Calculated properties

| compound | space group | system | method | remark | result |
|---|---|---|---|---|---|
| gas-phase electron-impact dissociative ionization PH + e⁻ → P⁺ + H + 2e⁻ | - | - | PBE0-D3(BJ)//ωB97X-D3(BJ) | not checked against measurements | thermochemical onset at 0 K 13.57 eV |
| gas-phase conversion of BCl3 to BCl2OOH via protonolysis by H2O2 with release of HCl | - | - | transition-state theory with Eckart tunneling on ωB97M-V//ωB97X-D3(BJ) | this method missed its lab check on rates | log₁₀ reaction probability per collision (100 °C, high-pressure limit) -11.4; log₁₀ reaction probability per collision (200 °C, high-pressure limit) -10.0; log₁₀ reaction probability per collision (300 °C, high-pressure limit) -9.0; log₁₀ reaction probability per collision (400 °C, high-pressure limit) -8.3 |
| gaseous GeHEt2⁺ | - | singlet, cation of: diethylhydridogermanium | ωB97X-D3(BJ) | - | Hirshfeld charge of the germanium atom 0.71 e; Hirshfeld charge of the lone H atom attached to the central Ge atom 0.00 e; Hirshfeld charge per ethyl ligand 0.14 e |
| elemental silicon | - | substitutional Au (AuSi), charge +1, spin 1, about Cs symmetry, nucleus: Si with 4 Si at 2.34 to 2.37 Å, 3.92 Å from the atom with the most spin | HSE06 | the ground state is unsure; the isotropic part lacks core polarization | ²⁹Si HFC Axx (principal value of smallest magnitude) -3.28 MHz; ²⁹Si hyperfine parameter A2 (principal values ordered by magnitude) -3.81 MHz; ²⁹Si HF tensor principal value Aii (largest in magnitude) -9.52 MHz |
| a 3-layer stack of MoSi2N4 in AbBcBbA BaAcAaB AbBcBbA stacking | - | sites lettered from the bottom, anions in capitals | rev-vdW-DF2 with spin-orbit coupling | not checked against measurements | valence band edge Ev at the zone centre relative to the vacuum above the top surface -5.502 eV; proportion of the valence-band-edge state localised in layer 1 from the bottom 22 %; proportion of the valence-band-edge state localised in layer 2 from the bottom 57 %; proportion of the valence-band-edge state localised in layer 3 from the bottom 22 %; CBM at K vs. vacuum (top surface) -3.836 eV; share of the CBM partial charge density in layer 1 from the bottom 33 % |
| gaseous RuH(PF3)2 | - | name: hydridobis(trifluorophosphine)ruthenium | B2GP-PLYP-D3(BJ)//ωB97X-D3(BJ) | not checked against measurements | IE_v 7.83 eV; first adiabatic ionization energy 7.14 eV; vertical EA 1.74 eV; EA (adiabatic) 2.45 eV; vertical detachment energy (VDE) of the anion 3.21 eV |
| gallium mononitride | - | N–B defect pair (N_i–B_Ga), charge +1, spin 1, about Cs symmetry, nucleus: Ga with 4 N at 1.93 to 1.96 Å, 4.27 Å from the atom with the most spin, mean of 2 alike | PBEsol on HSE06 geometries | - | e²qQ/h for ⁶⁹Ga 6.82 MHz; atomic spin population (Voronoi partitioning) 0.010 electrons |
| intermediate in the aqueous cleavage of the Ta-N bond of TaO(OH)2-NHTaO(OH)2 (a cluster model of the oxidised surface of a nitride of Ta) by HF2⁻ | - | 3 further explicit waters, etchant at 1 mol/L, a path on which the metal first binds the new group; at this point: with the bond whole and a new group other than water on the metal | B3LYP-D4/C-PCM | - | interatomic distance r(Ta-N) for the bond to the departing group 2.251 Å; interatomic distance between Ta and F in the new bond 1.983 Å; entering group–reaction centre–leaving group bond angle 82 ° |
| CH3CHCHCCH on the Al/Ir-terminated (110) surface of IrAl | - | - | RPBE//rev-vdW-DF2 | the same calculation in rev-vdW-DF2 missed its lab check | surface binding energy of the adsorbate, Eb (negative if bound) -1.52 eV; formation energy ΔEf with respect to gaseous CH4 and H2 6.19 eV |
| cleavage of hydrogen from surface-bound AlH(CH3)2Cl, with Al(CH3)2Cl and H both staying adsorbed, on RuAl(100) terminated by aluminum | - | - | r²SCAN+rVV10//rev-vdW-DF2 | this method puts whole depositions too far uphill | ΔEr (each adsorbed species calculated separately) 0.45 eV |
| amorphous In-Ga-Zn-O (In:Ga:Zn = 1:4:1) | - | Ga atom (bonded to 4 O at 1.81 to 1.89 Å) (the lower in coupling of 2 such), quenched sample no. 2, free of defects | LAK on r²SCAN geometries | such values missed their lab check; a learned potential made the glass | ⁷¹Ga QCC (C_Q) -13.8 MHz |
| 3-hexyne adsorbed on bare W(110) | - | intact molecule, surface coverage 0.88 nm^-2 | rev-vdW-DF2 | - | shortest bond length between an C atom of the adsorbate and an W atom of the surface 2.15 Å |
| clean Mo(110) surface | - | reaction hexyne → C6H9* + H* (by C-H scission; hexyne = 3-hexyne), surface cell area 1.12 nm² | optB88-vdW//r²SCAN+rVV10 | not checked against measurements | ΔE, separated reactants → adsorbed products, annealed surface -4.00 eV |
| initially clean Cu(111) after adsorption of 13.7 N atoms per nm² | - | reaction 1/2 N2(g) → N(surface), 0.66 nm² supercell | RPBE//r²SCAN+rVV10 | r2SCAN+rVV10 missed its lab check; a rebuilt layer, which a real surface needn't reach | mean differential reaction energy over the range from zero to this coverage 1.52 eV; ΔEr averaged over the coverage interval starting at 9.1 nm⁻² and ending at this coverage 1.89 eV |
| a-InGaZnO4 (cooling rate 3 K/ps) | - | O atom (neighbours Zn at 1.95 Å (which has 4 O), In at 2.07 Å (5 O), In at 2.08 Å (4 O); 2.57 Å from the defect) at an O vacancy holding two H (charge 0; as two H on metals; the missing O was bonded to 2 In, 1 Ga and 1 Zn; nearest metals Ga at 1.7 Å, Zn at 2.0 Å, In at 2.2 Å, In at 2.6 Å and Zn at 3.3 Å) | r2SCAN | not checked against measurements; a learned potential made the glass; with the core hole its sign may differ | O 1s XPS binding energy shift (initial-state approximation) referenced to the mean of all O sites in the defect-free film 0.28 eV; change in the atom's initial-state O 1s binding energy on introducing the defect 0.52 eV |
| amorphous In-Ga-Zn-O (In:Ga:Zn = 1:1:2) | - | Ga atom (bonded to 4 O at 1.82 to 1.88 Å), quenched sample no. 5, free of defects | r2SCAN | such values missed their lab check; a learned potential made the glass | ⁷¹Ga QCC (C_Q) -11.1 MHz; EFG asymmetry parameter η 0.54 |
| gas-phase EI fragmentation pathway SiCl3(OSiH3) + e⁻ → SiCl2(OSiH3) + Cl⁺ + 2e⁻ | - | - | B2GP-PLYP-D3(BJ)//ωB97X-D3(BJ) | not checked against measurements | thermochemical onset at 0 K 17.63 eV |
| Ag2GeLi | Fm-3m, No. 225 | geometry optimized at the r²SCAN level | HSE06 + Boltzmann transport with a constant mean free path | the same calculation in r2SCAN missed its lab check | apparent carrier concentration from the magnitude of the mean Hall coefficient at 295 K 3.03 ×10²² cm⁻³; Hall-effect mobility at 295 K per nm of carrier mean free path 1.77 cm²/Vs |
| one V atom on free-standing pristine monolayer 1H-MoS2 | - | - | RPBE on r²SCAN+rVV10 geometries | the same calculation in r2SCAN+rVV10 missed its lab check | depth of the deepest binding site below the free-atom energy (positive if bound) 2.02 eV; saddle-point energy for passing through, measured from the free-atom limit 0.46 eV |
| gas-phase dissociation Co(acac)2 → Co(acac) + acac | - | acac: acetylacetonato | ωB97M-V//ωB97X-D3(BJ) | not checked against measurements | bond strength (BDE, 0 K) 4.55 eV |
| Y atom inserted into amorphous Si3N4 | - | EF − E_VBM = Eg/2 | HSE06 on r²SCAN geometries | not checked against measurements; a learned potential made the glass; the guest binds to a flaw of the glass in some cells | preferred charge state 1 e |
| a-SiO_x with x = 1.5 (simulation cell: Si44O66) | - | reaction Si-O + H2O → Si-OH + H-O of one molecule with one Si-O bond, one reaction site chosen for its low-lying saddle point, scissile bond 1.65 Å, target Si with a first shell of 3 O and 1 Si, leaving O shared by 2 Si at an angle of 121° | PBE0-D3(BJ) on r²SCAN+rVV10 geometries | the glass is a bond-switching model; the highest of 2 saddles | calculated transition-state band gap at Γ 4.64 eV |
| Sc-alloyed layered hexagonal AlN (buckling fixed at zero) with an overall Sc cation fraction of 25% and doped and undoped layers alternating along the c axis | - | fully relaxed Al36Sc12N48 supercell | PBEsol | not checked against measurements | E − Ewz 92.8 meV per formula unit |
| lithium metatantalate | R3c, No. 161 | LiNbO3-type phase, compressed in the [2-1-10] direction under uniaxial stress conditions | r2SCAN | - | length of the most stretched Ta–O bond at 0% compressive strain 2.068 Å; length of the most stretched Ta–O bond at 0.8% compressive strain 2.075 Å; length of the most stretched Ta–O bond at 2% compressive strain 2.090 Å; length of the most stretched Ta–O bond at 4% compressive strain 2.115 Å; length of the most stretched Ta–O bond at 6% compressive strain 2.143 Å; length of the most stretched Ta–O bond at 8% compressive strain 2.175 Å |
| amorphous SiO2 surface with an OH density of 4.1 nm⁻² | - | reaction Ru(chd)(CO)3 → Ru(chd)(CO)2* + CO (Ru(chd)(CO)3 = tricarbonyl(1,3-cyclohexadiene)ruthenium), surface cell area 1.45 nm² | optB88-vdW//r²SCAN+rVV10 | not checked against measurements; one patch of a glass that a learned potential made; the slab has a lower form | reaction energy with the products still adsorbed, referenced to the separated reactants 0.49 eV; reaction energy between isolated reactants and isolated products 0.65 eV; energy of desorption of the volatile product 0.16 eV |
| amorphous TiO2 with 4.1 OH per nm² | - | reaction [C2H3O2]* + MoO2Cl2 → Cl* + [C2H3O2]MoO2Cl* at a full inhibitor layer of acetic acid (bound by AcOH + OH* → C2H3O2* + H2O; 4.1 per nm²), less one molecule per cell,, 1.46 nm² cell | ωB97M-V//r²SCAN+rVV10 | not checked against measurements; one patch of a glass that a learned potential made | reaction energy with the products still adsorbed, referenced to the separated reactants -0.53 eV |
| gas-phase dissociative ionization e⁻ + PtMe2 → PtMe⁺ + CH3 + 2 e⁻ | - | - | CCSD(T)//ωB97X-D3(BJ) | not checked against measurements; lacks the spin-orbit correction | thermochemical onset at 0 K 11.88 eV |
| an isolated pair of neutral C and Sb atoms | - | lowest electronic state found, relative to the separate atoms | scalar-relativistic LDA | not checked against measurements | interaction energy ΔE_int at 1.1 Å 31.94 eV; interaction energy ΔE_int at 1.2 Å 18.09 eV; interaction energy ΔE_int at 1.3 Å 8.826 eV; interaction energy ΔE_int at 1.4 Å 2.799 eV; interaction energy ΔE_int at 1.5 Å -0.966 eV; interaction energy ΔE_int at 1.6 Å -3.180 eV |
| bare Pt(111) | - | reaction BuPO3H2 → O2P(OH)Bu* + H* (by O-H scission; BuPO3H2 = butylphosphonic acid), 1.07 nm² cell, gas at 10 Pa | transition-state theory on rev-vdW-DF2//r²SCAN+rVV10 | this method missed its lab check on sticking probabilities; assumes that the H is carried off; its electronic state is in doubt | log₁₀ of the net reaction rate per surface site (s⁻¹) at 150 °C, side reactions ignored 4.3; log₁₀ of the net reaction rate per surface site (s⁻¹) at 250 °C, side reactions ignored 4.1; log₁₀ of the net reaction rate per surface site (s⁻¹) at 350 °C, side reactions ignored 3.3; log₁₀ of the net reaction rate per surface site (s⁻¹) at 450 °C, side reactions ignored 2.6 |
| gas-phase dissociative electron attachment e⁻ + Rh(acac) → Rh⁻ + acac | - | acac: acetylacetonato | B2GP-PLYP-D3(BJ)//ωB97X-D3(BJ) | not checked against measurements; a ground state's spin is unsure; an atom's spin-orbit lowering may be too small | thermochemical onset at 0 K 2.35 eV |
| glassy Si2N2O | - | reaction Si-N + NH3 → Si-NH2 + H-N of one molecule with one Si-N bond, in the product state for one representative 1.72 Å Si–N bond, attacked Si initially coordinated by 4 N, leaving N by 3 Si at 118° and 128° to that bond | r²SCAN+rVV10 | a learned potential made the glass; other bonds change too; the attacked bond doesn't fully break | attacked-Si Bader charge 3.10 e; q_Bader(leaving N) -2.04 e; Bader charge on the N atom of the molecule -1.65 e; transferred-H Bader charge 0.48 e |
| the gas-phase dissociative electron attachment e⁻ + GaHEt2 → GaEt2⁻ + H | - | - | CCSD(T)//ωB97X-D3(BJ) | not checked against measurements | thermochemical onset at 0 K 2.31 eV |